crystal, system, method, remark, initial-state contribution to the O 1s binding energy shift from the average over O atoms in the defect-free film [eV], initial-state O 1s core-level binding energy shift relative to the same atom in the defect-free structure [eV]
a-InGaZnO4 (cooling rate 270 K/ps), "O atom (bonded to 1 Ga and 3 Zn; 2.94 Å from the defect) at interstitial H (charge +1; as a hydroxyl; nearest metals Zn at 2.4 Å, Zn at 2.5 Å, Ga at 2.6 Å, In at 2.8 Å and Zn at 2.8 Å)", DFT (r2SCAN), "not checked against measurements; a learned potential made the glass; includes a lasting rearrangement of the glass; without the cell's charged background, about 0.2 eV higher per unit of positive charge; with the core hole its sign may differ", -0.10, -0.04